DFT results

reaction Ru(dmbd)(CO)3* + O* → Ru(dmbd)(CO)2* + CO2* on Ru(0001), dmbd: 2,3-dimethylbutadiene
functional: RPBE//rev-vdW-DF2
remark: a ligand is bound by another atom than usual; only an estimate, as no saddle converged
activation barrier from reactants adsorbed at infinite separation: 1.63 eV

CH₃N(CH₃)CH₂CHN(CH₃)CH₃* + O* → CH₃N(CH₃)CHCHN(CH₃)CH₃* + OH* on Co(0001)
functional: RPBE//rev-vdW-DF2
activation barrier from reactants adsorbed at infinite separation: 1.34 eV

reaction CuCl* + Zn* → ZnCl* + Cu* on Cu(111)
functional: rev-vdW-DF2
remark: this method missed its lab check; the saddle is only one stage's, and another may be higher; a lower minimum lies just before the saddle; DFT didn't follow the whole path; the top lies below the separated reactants or products
activation barrier from reactants adsorbed at infinite separation: -0.07 eV

the reaction H2O* + Br* → HBr* + OH* on Mo(321)
functional: optB88-vdW//rev-vdW-DF2
remark: the same calculation in rev-vdW-DF2 missed its lab check
activation barrier from reactants adsorbed at infinite separation: 1.12 eV

the reaction Mo(N(CH3)2)2* + H* → Mo(N(CH3)2)* + HN(CH3)2* on Si-terminated tetragonal MoSi2(112)
functional: r2SCAN+rVV10//rev-vdW-DF2
remark: the same calculation in rev-vdW-DF2 missed its lab check
activation barrier from reactants adsorbed at infinite separation: 1.85 eV

ALD surface step H₂O* + Cl* → HCl* + OH* on the Al-terminated γ-TiAl(110) slab
functional: RPBE//rev-vdW-DF2
remark: a lower minimum lies just before the saddle
activation barrier from reactants adsorbed at infinite separation: 0.60 eV

surface reaction TaCl₅* + SiI₃* ⟶ TaCl₄* + SiClI₃* on the Si-terminated TaSi₂(10-12) slab
functional: RPBE//rev-vdW-DF2
remark: further bonds break past the saddle
activation barrier from reactants adsorbed at infinite separation: 1.22 eV

reaction Ir(EtCp)* + H* → Ir* + EtCpH* on Ir(211), EtCpH: 1-ethylcyclopentadiene
functional: RPBE//rev-vdW-DF2
remark: the saddle is only one stage's, and another may be higher; DFT didn't follow the whole path
activation barrier from reactants adsorbed at infinite separation: 1.39 eV

surface reaction TiI₄* + SiH₃* ⟶ TiI₃* + SiH₃I* on the Si-terminated C54-TiSi₂(111) slab
functional: rev-vdW-DF2
remark: this method missed its lab check
activation barrier from reactants adsorbed at infinite separation: 0.47 eV

reaction Sc(CH3)Cp2* + H* → ScCp2* + CH4* on Al/Sc-terminated Al3Sc(111)
functional: r2SCAN+rVV10//rev-vdW-DF2
remark: the same calculation in rev-vdW-DF2 missed its lab check; the barrier may be far too high, as the path may not begin at the reactant's lowest pose
activation barrier from reactants adsorbed at infinite separation: 1.45 eV

CH₃C(C)CH₃* + O* → CH₃C(C)CH₂* + OH* on W(110)
functional: rev-vdW-DF2
remark: this method missed its lab check
activation barrier from reactants adsorbed at infinite separation: 1.29 eV

the reaction MoO(NH2)(OH)* + H* → MoO(NH2)* + H2O* on Mo/N-terminated β-Mo2N(001)
functional: r2SCAN+rVV10//rev-vdW-DF2
remark: the same calculation in rev-vdW-DF2 missed its lab check; the saddle is only one stage's, and another may be higher; a much lower path may exist; DFT didn't follow the whole path
activation barrier from reactants adsorbed at infinite separation: 1.82 eV

reaction Ta((CH3)3CN)(N(CH3)2)3(NH)* + H* → Ta((CH3)3CN)(N(CH3)2)2(NH)* + HN(CH3)2* on N-terminated ε-TaN(10-11)
functional: RPBE//rev-vdW-DF2
remark: a much lower path may exist
activation barrier from reactants adsorbed at infinite separation: 2.50 eV

reaction Al(N(CH3)2)* + H* → Al* + HN(CH3)2* on Al-terminated Al3Ta(110)
functional: RPBE//rev-vdW-DF2
remark: a lower minimum lies just before the saddle
activation barrier from reactants adsorbed at infinite separation: 1.00 eV

surface reaction Al(CH₃)₂Cl₂(ads) + CoCl(ads) → Al(CH₃)Cl₂(ads) + Co(CH₃)Cl(ads) on Al/Co-terminated CoAl(110)
functional: RPBE//rev-vdW-DF2
remark: a bond is so stretched that an adsorbate may be little more than its pieces; a pose with a barely broken bond is lower; the program warned about an electronic state; further bonds break past the saddle
activation barrier from reactants adsorbed at infinite separation: 1.02 eV

conversion of SiCH₃* + H* to CH₄* + Si* over PtSi(011) with Si termination (b the shortest axis, c the longest)
functional: RPBE//rev-vdW-DF2
activation barrier from reactants adsorbed at infinite separation: 2.08 eV

surface reaction MoBr₄* + SiCl₃* ⟶ MoBr₃* + SiBrCl₃* on the Si-terminated Mo₃Si(110) slab
functional: optB88-vdW//rev-vdW-DF2
remark: the same calculation in rev-vdW-DF2 missed its lab check
activation barrier from reactants adsorbed at infinite separation: 0.90 eV

the reaction NH2* + O* → NH* + OH* on Pt(111)
functional: rev-vdW-DF2
remark: this method missed its lab check
activation barrier from reactants adsorbed at infinite separation: 0.97 eV

the reaction C6H6* + O* → cyclo[CCHCHCHCHCH]* + OH* on Rh(211)
functional: RPBE//rev-vdW-DF2
activation barrier from reactants adsorbed at infinite separation: 1.75 eV

surface reaction CoCl₂(ads) + SiCl₃(ads) → CoCl(ads) + SiCl₄(ads) on Co/Si-terminated CoSi(100)
functional: optB88-vdW//rev-vdW-DF2
remark: the same calculation in rev-vdW-DF2 missed its lab check; the top lies below the separated reactants or products
activation barrier from reactants adsorbed at infinite separation: 1.26 eV

CH₂CHCH₂* + O* → CH₂CHCH* + OH* on Ni(111)
functional: r2SCAN+rVV10//rev-vdW-DF2
remark: the same calculation in rev-vdW-DF2 missed its lab check
activation barrier from reactants adsorbed at infinite separation: 1.14 eV